Relaxed structures from a DFT study of P substituting for Si at the coincidence interface of tetragonal MoSi2(110) with TiN(001)

They can include metastable forms and reference structures, such as a clean host or a free molecule. Learned potentials proposed many of the starting structures, and made any amorphous part.

A periodic cell (Mo36N48PSi71Ti48), relaxed in r2SCAN with the first 42 atoms held:
204
Lattice="9.0347 0 0 -2.2909 11.755 0 0 0 22.8702" pbc="T T T"
N 0.234 2.967 19.016
N 0.354 5.9 19.038
N 3.402 5.889 19.049
N 6.381 5.885 19.012
N 0.542 8.801 19.038
N 3.549 8.817 19.012
N 6.528 8.812 19.049
N 0.661 11.735 19.016
Ti 1.741 4.432 19.087
Ti 7.868 4.49 19.138
Ti 1.939 7.335 19.089
Ti -1.043 7.367 19.089
Ti 2.062 10.212 19.138
Ti -0.845 10.27 19.087
N 3.169 2.986 19.243
N 6.285 2.974 19.232
Ti 4.832 4.366 19.161
Ti 5.098 10.336 19.161
N -2.274 11.716 19.243
N 3.646 11.728 19.232
Ti 4.453 1.367 19.298
Ti 7.768 1.58 19.298
Ti 4.965 7.351 19.362
Ti 1.593 1.473 19.489
Mo 2.753 3.388 21.63
Mo -1.858 11.313 21.63
Si 2.808 0.728 21.701
Si 0.378 2.219 21.701
Mo 7.155 3.436 21.716
Si 0.463 4.779 21.66
Si 2.681 6.054 21.713
Si 7.207 6.079 21.724
Si 2.723 8.623 21.724
Si 7.25 8.648 21.713
Si 0.433 9.923 21.66
Mo 2.775 11.266 21.716
Si 7.232 0.849 21.844
Si 4.989 2.098 21.844
Si 4.942 4.861 21.774
Si 4.988 9.841 21.774
Mo 0.448 7.351 21.876
Mo 4.965 7.351 21.97
Si 6.098 0.148 1.123
Si 1.575 0.167 1.064
Mo 3.833 1.465 1.096
Mo 8.375 1.493 1.097
Si 1.599 2.79 1.064
Si 6.11 2.81 1.123
Si -0.699 4.103 1.075
Si 3.809 4.079 1.075
Mo 1.57 5.368 1.132
Si -0.681 6.705 1.121
Si 1.563 8.007 1.121
Mo -0.688 9.344 1.131
Si 1.581 10.61 1.075
Si 6.108 10.633 1.073
Mo 6.094 5.368 1.162
Si 3.813 6.707 1.167
Si 6.104 8.005 1.168
Mo 3.822 9.344 1.161
Si 2.718 0.832 3.372
Si 7.245 0.842 3.372
Si 0.443 2.136 3.373
Si 4.952 2.126 3.373
Mo 2.704 3.433 3.374
Mo 7.228 3.432 3.379
Si 0.452 4.752 3.373
Si 4.965 4.755 3.377
Si 2.678 6.043 3.391
Si 7.202 6.05 3.391
Mo 0.436 7.36 3.398
Mo 4.953 7.361 3.408
Si 2.702 8.671 3.389
Si 7.227 8.679 3.391
Si 0.418 9.969 3.373
Si 4.94 9.967 3.376
Mo -1.833 11.29 3.369
Mo 2.676 11.291 3.378
Si 1.569 0.179 5.627
Si 6.088 0.173 5.623
Mo 3.826 1.494 5.64
Mo 8.357 1.485 5.636
Si 1.581 2.799 5.636
Si 6.096 2.802 5.625
Si -0.701 4.097 5.63
Si 3.808 4.091 5.634
Mo 6.082 5.398 5.648
Mo 3.81 9.331 5.643
Si 1.56 10.632 5.629
Si 6.085 10.64 5.628
Mo 1.565 5.397 5.66
Si -0.687 6.722 5.655
Si 3.828 6.719 5.662
Si 1.543 8.011 5.656
Si 6.066 8.012 5.662
Mo -0.706 9.333 5.655
Si 2.722 0.824 7.906
Si 7.241 0.853 7.88
Si 0.416 2.147 7.912
Si 4.929 2.129 7.889
Mo 7.218 3.423 7.878
Si 0.434 4.77 7.916
Si 4.94 4.777 7.885
Si 7.196 6.069 7.921
Mo 0.42 7.379 7.917
Mo 4.94 7.37 7.902
Si 2.684 8.675 7.919
Si 0.402 9.975 7.924
Si 4.941 9.962 7.875
Mo -1.833 11.315 7.911
Mo 2.665 11.313 7.876
Mo 2.67 3.411 7.953
Si 2.661 6.054 7.964
Si 7.218 8.688 7.97
Si 6.125 0.138 10.026
Si 6.045 2.857 10.029
Mo 6.06 5.404 10.033
Mo 3.819 9.355 10.021
Si 1.529 0.248 10.147
Si 3.843 4.13 10.132
Si -0.796 4.185 10.126
Mo 1.515 5.353 10.142
Si 1.62 10.586 10.108
Si 6.053 10.647 10.093
Mo 3.867 1.473 10.185
Mo 8.294 1.515 10.198
P 1.654 2.747 10.202
Si -0.687 6.744 10.241
Si 3.776 6.801 10.207
Si 1.529 8.001 10.233
Si 6.087 7.968 10.213
Mo -0.699 9.412 10.211
Ti 0.319 3.029 12.329
Ti 0.614 11.683 12.428
Ti 0.061 0.025 12.615
N 4.528 1.41 12.602
N 7.73 1.542 12.581
Ti 6.408 3.073 12.626
Ti 3.433 5.824 12.641
Ti 3.557 11.619 12.634
Ti 3.173 2.917 12.709
Ti 6.439 5.977 12.726
Ti 3.51 8.697 12.722
Ti 6.533 8.854 12.711
N -0.887 10.193 12.687
N 1.6 1.483 12.832
N 4.815 4.361 12.837
N 7.891 4.444 12.817
N 1.808 4.463 12.775
Ti 0.382 5.892 12.839
N -1.065 7.335 12.844
N 1.987 7.336 12.842
Ti 0.552 8.792 12.833
N 2.076 10.242 12.803
N 5.15 10.324 12.813
N 4.973 7.34 12.886
N -0.001 0.007 14.822
N 2.999 0.003 14.832
N 6.023 0.018 14.828
Ti 1.588 1.468 14.815
Ti 4.612 1.46 14.809
Ti 7.635 1.474 14.805
N 3.206 2.93 14.841
N 6.218 2.918 14.837
N 6.395 5.864 14.848
N 3.555 8.828 14.845
N 6.557 8.833 14.845
Ti 5.125 10.31 14.845
N 0.2 2.935 14.861
Ti 1.799 4.399 14.894
Ti 4.827 4.392 14.855
Ti 7.805 4.372 14.867
N 0.377 5.878 14.869
N 3.39 5.857 14.853
Ti -1.07 7.342 14.908
Ti 1.985 7.342 14.908
Ti 4.97 7.343 14.865
N 0.537 8.815 14.862
Ti -0.884 10.308 14.884
Ti 2.146 10.314 14.858
Ti 0 0.024 17.002
Ti 3.015 0.043 17.013
Ti 6.014 0.026 17.019
N 1.597 1.47 17.011
N 4.608 1.474 17.049
N 7.624 1.466 17.045
Ti 0.179 2.897 17.019
Ti 3.194 2.917 16.99
Ti 6.216 2.914 17.034
N 1.794 4.401 17.016
N 4.8 4.388 17.045
N 7.811 4.398 17.026
Ti 0.371 5.873 16.961
Ti 3.425 5.892 17.024
Ti 6.373 5.888 17.008
N 1.965 7.343 17.014
N 4.969 7.349 17.021
N -1.059 7.357 17.014
Ti 0.534 8.827 16.958
Ti 3.567 8.809 17.005
Ti 6.519 8.81 17.013
N -0.889 10.295 16.999
N 2.126 10.299 17.02
N 5.141 10.311 17.04

A periodic cell (Mo36N48PSi71Ti48), relaxed in r2SCAN with the first 42 atoms held:
204
Lattice="9.0347 0 0 -2.2909 11.755 0 0 0 22.8702" pbc="T T T"
N 0.234 2.967 19.016
N 0.354 5.9 19.038
N 3.402 5.889 19.049
N 6.381 5.885 19.012
N 0.542 8.801 19.038
N 3.549 8.817 19.012
N 6.528 8.812 19.049
N 0.661 11.735 19.016
Ti 1.741 4.432 19.087
Ti 7.868 4.49 19.138
Ti 1.939 7.335 19.089
Ti -1.043 7.367 19.089
Ti 2.062 10.212 19.138
Ti -0.845 10.27 19.087
N 3.169 2.986 19.243
N 6.285 2.974 19.232
Ti 4.832 4.366 19.161
Ti 5.098 10.336 19.161
N -2.274 11.716 19.243
N 3.646 11.728 19.232
Ti 4.453 1.367 19.298
Ti 7.768 1.58 19.298
Ti 4.965 7.351 19.362
Ti 1.593 1.473 19.489
Mo 2.753 3.388 21.63
Mo -1.858 11.313 21.63
Si 2.808 0.728 21.701
Si 0.378 2.219 21.701
Mo 7.155 3.436 21.716
Si 0.463 4.779 21.66
Si 2.681 6.054 21.713
Si 7.207 6.079 21.724
Si 2.723 8.623 21.724
Si 7.25 8.648 21.713
Si 0.433 9.923 21.66
Mo 2.775 11.266 21.716
Si 7.232 0.849 21.844
Si 4.989 2.098 21.844
Si 4.942 4.861 21.774
Si 4.988 9.841 21.774
Mo 0.448 7.351 21.876
Mo 4.965 7.351 21.97
Si 1.597 0.141 1.065
Si 6.121 0.122 1.122
Mo 3.855 1.437 1.095
Mo 8.398 1.466 1.095
Si 1.62 2.763 1.063
Si 6.132 2.783 1.122
Si -0.677 4.077 1.074
Si 3.83 4.052 1.071
Mo 1.592 5.341 1.126
Si -0.659 6.678 1.119
Si 1.587 7.981 1.12
Mo -0.665 9.318 1.13
Si 1.603 10.585 1.074
Si 6.131 10.607 1.074
Mo 6.117 5.343 1.157
Si 3.835 6.68 1.165
Si 6.127 7.98 1.164
Mo 3.845 9.319 1.16
Si 2.76 0.781 3.374
Si 7.287 0.791 3.373
Si 0.486 2.085 3.37
Si 4.993 2.075 3.372
Mo 2.745 3.383 3.365
Mo 7.27 3.382 3.373
Si 0.495 4.702 3.37
Si 5.005 4.704 3.37
Si 2.721 5.993 3.385
Si 7.245 6.001 3.385
Mo 0.478 7.311 3.392
Mo 4.995 7.311 3.401
Si 2.746 8.623 3.387
Si 7.269 8.629 3.386
Si 0.462 9.921 3.369
Si 4.983 9.919 3.375
Mo -1.79 11.239 3.37
Mo 2.72 11.241 3.376
Si 1.633 0.104 5.638
Si 6.15 0.101 5.625
Mo 3.887 1.42 5.636
Mo 8.42 1.412 5.634
Si 1.643 2.722 5.628
Si 6.156 2.728 5.617
Si -0.638 4.024 5.62
Si 3.87 4.016 5.627
Mo 1.629 5.326 5.648
Mo 6.142 5.327 5.633
Si 1.611 7.94 5.642
Si 6.126 7.94 5.649
Mo -0.638 9.255 5.649
Mo 3.873 9.258 5.641
Si 1.621 10.563 5.627
Si 6.148 10.568 5.635
Si -0.618 6.648 5.651
Si 3.888 6.645 5.653
Si 2.796 0.741 7.938
Si 7.323 0.761 7.882
Si 0.502 2.049 7.92
Si 5.01 2.033 7.885
Mo 2.763 3.336 7.919
Mo 7.3 3.336 7.86
Si 0.534 4.653 7.9
Si 5.025 4.681 7.871
Si 7.278 5.963 7.883
Mo 0.501 7.237 7.928
Mo 5.019 7.276 7.889
Si 2.771 8.588 7.918
Si 7.29 8.589 7.928
Si 0.496 9.879 7.911
Si 5.025 9.878 7.893
Mo -1.757 11.217 7.919
Mo 2.744 11.222 7.869
Si 2.746 5.958 7.965
Si 6.221 0.029 10.014
Si 6.144 2.764 10.015
Mo 6.175 5.295 9.996
Mo 3.916 9.261 10.039
Si -0.672 4.024 10.068
Si 3.927 4.015 10.096
Mo -0.555 9.186 10.069
Si 1.685 10.489 10.134
Si 1.602 0.096 10.203
Mo 3.982 1.381 10.236
Mo 8.362 1.428 10.178
Si 1.695 2.608 10.161
Mo 1.631 5.232 10.213
P -0.543 6.63 10.19
Si 3.901 6.666 10.197
Si 6.168 7.838 10.175
Si 1.691 7.947 10.233
Si 6.188 10.531 10.176
Ti 0.272 3.037 12.398
Ti 6.487 8.928 12.45
Ti 0.61 11.71 12.496
N 4.509 1.441 12.595
N 7.677 1.548 12.603
Ti 3.11 2.953 12.573
Ti 3.553 11.661 12.607
Ti 0.02 0.052 12.724
Ti 6.347 3.096 12.655
N 1.76 4.533 12.671
Ti 3.362 5.865 12.744
Ti 6.392 6.045 12.745
N 1.576 1.508 12.845
N 4.763 4.414 12.803
N 7.829 4.483 12.79
Ti 0.309 5.943 12.807
N 1.935 7.396 12.819
Ti 0.466 8.837 12.827
Ti 3.478 8.756 12.758
N 2.06 10.284 12.807
N -1.131 7.418 12.864
N 4.947 7.391 12.88
N -0.936 10.285 12.875
N 5.114 10.363 12.871
N 2.983 0.034 14.843
N 5.999 0.045 14.839
Ti 1.59 1.504 14.817
Ti 4.587 1.501 14.798
Ti 7.601 1.505 14.814
N 0.177 2.966 14.837
N 3.178 2.96 14.819
N 6.193 2.952 14.827
Ti 4.792 4.41 14.847
N 0.34 5.907 14.844
N 3.359 5.889 14.842
N 6.364 5.894 14.844
N 9.009 0.042 14.865
Ti 1.764 4.412 14.886
Ti 7.777 4.413 14.852
Ti -1.109 7.392 14.914
Ti 1.94 7.373 14.9
Ti 4.949 7.386 14.872
N 0.51 8.845 14.868
N 3.525 8.854 14.854
N 6.527 8.862 14.892
Ti -0.922 10.31 14.899
Ti 2.123 10.343 14.875
Ti 5.113 10.323 14.859
Ti 6.002 0.044 17.048
Ti 9.022 0.037 17.011
Ti 3.011 0.063 17.017
N 1.588 1.488 17.013
N 4.595 1.491 17.042
Ti 0.166 2.914 17.014
Ti 3.183 2.934 17.014
Ti 6.202 2.932 17.009
N 1.778 4.417 16.996
N 4.783 4.401 17.038
N 7.8 4.413 17.019
Ti 0.355 5.881 16.953
Ti 3.403 5.902 17.002
Ti 6.357 5.905 16.999
N -1.075 7.368 17.019
N 1.947 7.353 17.011
N 4.957 7.361 17.027
Ti 0.519 8.837 16.967
Ti 3.554 8.824 17.001
Ti 6.496 8.817 17.043
N -0.904 10.31 17.031
N 2.115 10.315 17.029
N 7.609 1.484 17.054
N 5.126 10.322 17.054

A periodic cell (Mo36N48PSi71Ti48), relaxed in r2SCAN with the first 42 atoms held:
204
Lattice="9.0347 0 0 -2.2909 11.755 0 0 0 22.8702" pbc="T T T"
N 0.234 2.967 19.016
N 0.354 5.9 19.038
N 3.402 5.889 19.049
N 6.381 5.885 19.012
N 0.542 8.801 19.038
N 3.549 8.817 19.012
N 6.528 8.812 19.049
N 0.661 11.735 19.016
Ti 1.741 4.432 19.087
Ti 7.868 4.49 19.138
Ti 1.939 7.335 19.089
Ti -1.043 7.367 19.089
Ti 2.062 10.212 19.138
Ti -0.845 10.27 19.087
N 3.169 2.986 19.243
N 6.285 2.974 19.232
Ti 4.832 4.366 19.161
Ti 5.098 10.336 19.161
N -2.274 11.716 19.243
N 3.646 11.728 19.232
Ti 4.453 1.367 19.298
Ti 7.768 1.58 19.298
Ti 4.965 7.351 19.362
Ti 1.593 1.473 19.489
Mo 2.753 3.388 21.63
Mo -1.858 11.313 21.63
Si 2.808 0.728 21.701
Si 0.378 2.219 21.701
Mo 7.155 3.436 21.716
Si 0.463 4.779 21.66
Si 2.681 6.054 21.713
Si 7.207 6.079 21.724
Si 2.723 8.623 21.724
Si 7.25 8.648 21.713
Si 0.433 9.923 21.66
Mo 2.775 11.266 21.716
Si 7.232 0.849 21.844
Si 4.989 2.098 21.844
Si 4.942 4.861 21.774
Si 4.988 9.841 21.774
Mo 0.448 7.351 21.876
Mo 4.965 7.351 21.97
Si 6.106 0.144 1.123
Si 1.582 0.164 1.064
Mo 3.84 1.461 1.098
Mo 8.382 1.49 1.099
Si 1.606 2.786 1.061
Si 6.118 2.806 1.122
Si -0.691 4.099 1.073
Si 3.816 4.075 1.073
Mo 1.578 5.365 1.133
Si -0.673 6.703 1.12
Si 1.571 8.004 1.119
Mo -0.679 9.341 1.134
Si 1.59 10.606 1.075
Si 6.117 10.63 1.073
Mo 6.102 5.365 1.164
Si 3.821 6.704 1.166
Si 6.112 8.003 1.166
Mo 3.832 9.34 1.165
Si 2.733 0.825 3.374
Si 7.261 0.834 3.374
Si 0.459 2.129 3.373
Si 4.965 2.118 3.372
Mo 2.718 3.426 3.371
Mo 7.242 3.429 3.382
Si 0.467 4.745 3.372
Si 4.981 4.75 3.375
Si 2.692 6.036 3.388
Si 7.219 6.045 3.386
Mo 0.451 7.353 3.401
Mo 4.97 7.352 3.411
Si 2.717 8.667 3.389
Si 7.242 8.674 3.392
Si 0.433 9.963 3.374
Si 4.956 9.961 3.377
Mo -1.818 11.283 3.374
Mo 2.692 11.284 3.382
Si 1.593 0.169 5.634
Si 6.111 0.162 5.627
Mo 3.85 1.487 5.643
Mo 8.383 1.478 5.642
Si 1.604 2.788 5.638
Si 6.124 2.781 5.616
Si -0.679 4.088 5.629
Si 3.823 4.077 5.605
Si 3.84 6.72 5.65
Mo 3.834 9.321 5.647
Si 1.58 10.625 5.634
Si 6.109 10.633 5.634
Mo 1.589 5.389 5.663
Mo 6.091 5.383 5.672
Si -0.661 6.714 5.652
Si 1.565 8.005 5.657
Si 6.086 8.003 5.663
Mo -0.684 9.321 5.66
Si 2.748 0.829 7.93
Si 7.273 0.847 7.887
Si 0.455 2.142 7.927
Si 4.97 2.096 7.891
Mo 2.734 3.425 7.919
Mo 7.229 3.422 7.87
Si 0.481 4.747 7.928
P 4.992 4.788 7.879
Si 7.272 6.073 7.909
Mo 4.968 7.326 7.899
Mo 0.457 7.364 7.923
Si 2.718 8.661 7.921
Si 0.432 9.966 7.932
Si 4.968 9.954 7.88
Mo -1.806 11.303 7.919
Mo 2.692 11.297 7.877
Si 2.682 6.057 7.971
Si 7.246 8.68 7.975
Si 6.154 0.11 10.025
Si 6.083 2.839 10.032
Mo 6.093 5.378 9.964
Mo 3.85 9.328 10.022
Si -0.741 4.149 10.117
Si 1.649 10.57 10.124
Si 6.085 10.629 10.105
Si 1.547 0.245 10.175
Mo 3.929 1.452 10.211
Mo 8.308 1.515 10.204
Si 1.65 2.728 10.171
Si 3.851 4.087 10.152
Mo 1.57 5.332 10.175
Si -0.654 6.725 10.244
Si 3.817 6.769 10.24
Si 6.117 7.931 10.218
Si 1.563 7.994 10.241
Mo -0.667 9.389 10.201
Ti 0.61 11.685 12.446
Ti 0.28 3.009 12.46
Ti 0.051 0.015 12.624
N 4.519 1.415 12.599
N 7.699 1.522 12.594
Ti 3.135 2.928 12.631
Ti 6.36 3.062 12.647
Ti 3.557 11.623 12.632
N 1.783 4.489 12.743
Ti 3.39 5.838 12.72
Ti 6.408 5.974 12.727
Ti 3.502 8.71 12.728
Ti 6.516 8.851 12.692
N -0.897 10.195 12.706
N 1.592 1.47 12.833
N 4.788 4.37 12.829
N 7.85 4.443 12.807
Ti 0.349 5.895 12.837
N -1.088 7.338 12.847
N 1.966 7.346 12.847
Ti 0.542 8.794 12.839
N 2.069 10.244 12.81
N 5.135 10.323 12.824
N 4.961 7.343 12.886
N 2.991 0.003 14.832
N 6.012 0.02 14.833
N 9.027 0.007 14.827
Ti 1.591 1.467 14.809
Ti 4.598 1.469 14.802
Ti 7.617 1.467 14.803
N 0.189 2.934 14.833
N 3.191 2.931 14.835
N 6.204 2.917 14.833
N 6.378 5.863 14.847
N 3.544 8.829 14.847
N 6.547 8.833 14.848
Ti 1.784 4.392 14.896
Ti 4.807 4.386 14.861
Ti 7.786 4.379 14.865
N 0.361 5.877 14.868
N 3.376 5.861 14.855
Ti -1.084 7.342 14.907
Ti 1.966 7.349 14.912
Ti 4.964 7.348 14.871
N 0.526 8.817 14.867
Ti -0.898 10.3 14.89
Ti 2.142 10.32 14.863
Ti 5.118 10.308 14.851
Ti 3.01 0.043 17.014
Ti 6.009 0.028 17.027
Ti 9.027 0.022 17.006
N 1.592 1.471 17.006
N 4.601 1.475 17.047
N 7.618 1.467 17.046
Ti 0.173 2.898 17.015
Ti 3.189 2.919 17.011
Ti 6.21 2.915 17.023
N 1.787 4.402 17.009
N 4.792 4.387 17.045
N 7.806 4.397 17.024
Ti 0.363 5.87 16.962
Ti 3.414 5.889 17.017
Ti 6.364 5.886 17.006
N 1.958 7.343 17.017
N 4.964 7.35 17.023
N -1.066 7.356 17.015
Ti 0.528 8.827 16.96
Ti 3.564 8.813 17.006
Ti 6.513 8.81 17.018
N -0.894 10.295 17.004
N 2.121 10.3 17.022
N 5.136 10.311 17.042

A slab (Mo36N48PSi71Ti48), relaxed in r2SCAN with the first 42 atoms held:
204
Lattice="9.0347 0 0 -2.2909 11.755 0 0 0 33.37" pbc="T T F"
N 0.235 2.967 12.846
N 6.382 5.885 12.843
N 3.549 8.816 12.843
N 0.661 11.734 12.846
Ti 1.741 4.432 12.917
N 0.354 5.9 12.868
N 3.402 5.889 12.88
Ti 1.939 7.334 12.92
Ti -1.043 7.367 12.92
N 0.542 8.801 12.868
N 6.528 8.812 12.88
Ti -0.845 10.269 12.917
Ti 4.832 4.366 12.992
Ti 7.868 4.489 12.969
Ti 2.062 10.212 12.969
Ti 5.098 10.335 12.992
Ti 4.453 1.366 13.128
Ti 7.769 1.58 13.128
N 3.169 2.985 13.073
N 6.285 2.974 13.062
N -2.274 11.716 13.073
N 3.646 11.727 13.062
Ti 4.965 7.35 13.192
Ti 1.593 1.473 13.319
Si 2.808 0.728 15.532
Si 0.379 2.218 15.532
Mo 2.753 3.388 15.46
Mo 7.155 3.435 15.546
Si 0.463 4.778 15.491
Si 2.681 6.053 15.543
Si 7.25 8.648 15.543
Si 0.433 9.923 15.491
Mo -1.858 11.313 15.46
Mo 2.775 11.266 15.546
Si 4.943 4.86 15.604
Si 7.207 6.079 15.554
Si 2.724 8.622 15.554
Si 4.988 9.841 15.604
Si 7.232 0.849 15.675
Si 4.99 2.097 15.675
Mo 0.448 7.35 15.706
Mo 4.965 7.35 15.801
N 1.593 1.473 6.526
N 1.776 4.408 6.537
N 4.787 4.405 6.546
N 7.796 4.406 6.53
N -1.058 7.349 6.527
N 1.954 7.352 6.526
N 4.965 7.351 6.495
N -0.88 10.293 6.538
N 2.135 10.295 6.53
N 5.143 10.296 6.546
N 4.609 1.474 6.563
N 7.612 1.472 6.563
Ti 3.01 0.012 6.715
Ti 6.024 0.009 6.737
Ti 9.031 0.007 6.733
Ti 0.176 2.934 6.715
Ti 3.191 2.939 6.733
Ti 6.197 2.937 6.737
Ti 0.358 5.873 6.689
Ti 3.376 5.879 6.695
Ti 6.377 5.875 6.691
Ti 0.539 8.829 6.689
Ti 3.553 8.826 6.691
Ti 6.555 8.822 6.695
N -0.001 0.009 8.731
N 3.007 0.005 8.704
N 6.019 0.007 8.74
Ti 1.593 1.473 8.709
N 0.179 2.941 8.704
N 3.188 2.937 8.731
N 6.203 2.939 8.74
Ti 1.784 4.413 8.734
Ti 4.787 4.408 8.745
Ti 7.793 4.406 8.713
N 0.358 5.878 8.665
N 3.377 5.88 8.685
N 6.379 5.879 8.68
Ti 1.952 7.344 8.713
Ti -1.057 7.357 8.713
Ti 4.966 7.351 8.668
N 0.539 8.823 8.665
N 3.552 8.822 8.68
N 6.554 8.822 8.685
Ti -0.888 10.287 8.734
Ti 2.138 10.296 8.713
Ti 5.143 10.293 8.745
Ti 4.612 1.475 8.763
Ti 7.609 1.471 8.762
Ti 0.01 0.03 10.844
Ti 3.003 0.033 10.815
Ti 0.184 2.913 10.815
Ti 3.177 2.916 10.844
Ti 0.354 5.874 10.782
Ti 3.424 5.91 10.82
Ti 6.372 5.891 10.813
N 1.954 7.344 10.835
N -1.058 7.357 10.835
N 4.965 7.351 10.835
Ti 0.542 8.827 10.782
Ti 3.558 8.81 10.813
Ti 6.507 8.792 10.821
Ti 5.998 0.011 10.877
N 1.593 1.473 10.877
N 4.605 1.479 10.937
N 7.617 1.467 10.937
Ti 6.224 2.936 10.877
N 1.788 4.415 10.852
N 4.79 4.394 10.89
N 7.801 4.41 10.863
N -0.892 10.287 10.852
N 2.129 10.292 10.863
N 5.141 10.307 10.889
Si 6.106 0.144 17.829
Si 1.582 0.163 17.77
Mo 3.84 1.459 17.798
Mo 8.381 1.487 17.798
Si 1.605 2.782 17.769
Si 6.115 2.802 17.828
Si -0.692 4.096 17.778
Si 3.816 4.073 17.778
Mo 1.577 5.361 17.829
Si -0.675 6.699 17.823
Si 1.571 8.002 17.823
Mo -0.681 9.34 17.83
Si 1.588 10.605 17.779
Si 6.115 10.628 17.78
Mo 6.102 5.363 17.86
Si 3.819 6.7 17.87
Si 6.112 8.002 17.87
Mo 3.829 9.338 17.861
Si 2.73 0.82 20.084
Si 7.255 0.829 20.084
Si 0.458 2.125 20.082
Si 4.966 2.116 20.085
Mo 2.717 3.421 20.071
Mo 7.239 3.422 20.08
Si 0.462 4.74 20.076
Si 4.976 4.741 20.081
Si 2.693 6.033 20.092
Si 7.218 6.04 20.091
Mo 0.448 7.351 20.091
Mo 4.966 7.351 20.104
Si 2.714 8.662 20.096
Si 7.239 8.67 20.096
Si 0.434 9.963 20.08
Si 4.955 9.96 20.084
Mo -1.821 11.28 20.074
Mo 2.692 11.278 20.082
Si 6.107 0.162 22.345
Mo 3.85 1.473 22.342
Mo 8.371 1.475 22.341
Si 1.598 2.781 22.345
Si 6.116 2.783 22.343
Si -0.679 4.081 22.338
Si 3.834 4.078 22.341
Mo 1.581 5.389 22.341
Mo 6.101 5.385 22.341
Si -0.673 6.703 22.35
Mo -0.686 9.316 22.346
Mo 3.834 9.312 22.348
Si 1.59 0.165 22.352
Si 3.845 6.701 22.354
Si 1.567 8.002 22.353
Si 6.087 8 22.357
Si 1.577 10.621 22.351
Si 6.097 10.623 22.352
Si 2.747 0.832 24.646
Si 7.257 0.818 24.621
Si 0.445 2.121 24.628
Si 4.967 2.117 24.611
Mo 2.714 3.434 24.587
Mo 7.221 3.423 24.6
Si 4.977 4.744 24.617
Si 0.476 4.754 24.618
Si 2.694 6.042 24.631
Si 7.211 6.031 24.627
Mo 4.97 7.342 24.594
Mo 0.442 7.352 24.582
Si 2.72 8.664 24.631
Si 7.237 8.67 24.639
Si 4.947 9.95 24.643
Si 0.426 9.957 24.638
Mo -1.82 11.276 24.6
Mo 2.699 11.269 24.591
Mo 3.902 1.504 26.774
Mo 8.338 1.511 26.763
Si -0.636 4.12 26.826
Mo 6.111 5.328 26.762
Mo 1.575 5.419 26.774
Mo -0.686 9.32 26.786
Mo 3.832 9.281 26.782
Si 6.091 0.088 26.886
Si 1.571 0.174 26.896
Si 1.637 2.783 26.878
P 6.195 2.811 26.859
Si 3.763 4.112 26.882
Si -0.66 6.731 26.867
Si 3.893 6.699 26.883
Si 1.545 7.996 26.853
Si 6.06 7.97 26.886
Si 1.599 10.641 26.878
Si 6.129 10.649 26.89
